DFT results

NaBaHgBi in F-43m, (110) surface, 14.1 Å film by HISS+SOC -> theoretical E<sub>gap</sub> 0.39 eV
Ca<sub>2</sub>AsH in P4/nmm, (100) surface, 4.4 Å film by HSE06 -> theoretical E<sub>gap</sub> 2.63 eV
YCo<sub>2</sub>Ga<sub>2</sub> in I4/mmm, (100) surface, 4.0 Å film by HSEsol -> theoretical E<sub>gap</sub> 0.00 eV
Ca2CrN3 in P-1 by HISS -> theoretical E<sub>gap</sub> 2.62 eV
V2Ru3Ge2 in R3m by HSE06 -> theoretical E<sub>gap</sub> 0.80 eV
MnP-type PtGe, (110) surface, 9.4 Å film by HSE06 -> theoretical E<sub>gap</sub> 0.00 eV [experiment: bulk PtGe (B31, Pnma): band gap = 0 eV (a metal, no gap)]
LiBa4Bi3O12 in Im-3m by optB88-vdW -> theoretical E<sub>gap</sub> 0.48 eV
BaNiF<sub>6</sub>, slab model of the (11-20) surface, about 11 Å thick, with Br for the outermost F by PBEsol -> theoretical E<sub>gap</sub> 0.00 eV